Task: estimate the HSE06 ΔSCF on r²SCAN+rVV10 geometries result for a C atom (bonded to O and Ru; one of 2 alike) of intact adsorbed RuCpEt(CO)2 on hydroxylated (-111) face of monoclinic-phase HfO2 bearing 2.3 terminal and 2.3 bridging OH groups per square nanometer (adsorption density 0.76 nm⁻²) (remark: its lab check passed, but had no case like this).
Answer: E_B(C 1s) (adsorbate-free surface E_vac = 0, calibrated to one experimental line) 293.12 eV

Task: estimate the r²SCAN result for Ti:Hf0.75Zr0.25O2 in the non-polar Pbcn phase, 3.12% Ti on cation sites (zero pressure, one Hf23Zr8TiO64 SQS) (remark: not checked against measurements).
Answer: shortest edge length of the pseudo-cubic unit cell 4.915 Å, length of the middle pseudocubic axis 5.214 Å and longest pseudocubic lattice parameter 5.729 Å

Task: estimate the r²SCAN result for an O atom (bonded to 3 In and 1 Zn; 3.13 Å from the defect) at interstitial H (charge -1; as H on metal; nearest metals In at 1.8 Å, Zn at 2.2 Å, In at 2.8 Å, In at 3.2 Å and In at 3.2 Å) in amorphous InGaZnO_x (In/Ga/Zn molar ratio 10/1/1) (remark: such values missed their lab check; a learned potential made the glass; usually not the lowest form at this charge; includes a lasting rearrangement of the glass).
Answer: ¹⁷O quadrupole coupling C_Q (eQV_zz/h) 2.77 MHz and quadrupolar asymmetry parameter η_Q 0.34

Task: estimate the ωB97M-V/SMD//B3LYP-D4 result for HF2⁻-mediated Zr–O bond scission in the ZrO2 model cluster Zr(OH)3-OZr(OH)3 in water (3 additional explicit water molecules, 1 M etchant, pathway in which the metal first binds the incoming group) (remark: this method missed its lab check; includes the metal's uptake of water; the metal may hold too few waters; forms with a further bridge, which can be much lower, were left out).
Answer: ΔE_el(separated reactants → reactant complex) -149.2 kJ/mol, electronic energy change from the separated reactants to the first transition state (forming the Zr-F bond) -132.7 kJ/mol, ΔE_elec of Int1 (incoming non-aqua ligand coordinated to the metal, bond not yet cleaved) relative to infinitely separated reactants -208.8 kJ/mol, relative electronic energy of TS2 (Zr–F bond forming, separated reactants = 0) -172.0 kJ/mol and electronic energy of the third transition state relative to the separated reactants (Zr-O forms and Zr-O breaks) -187.6 kJ/mol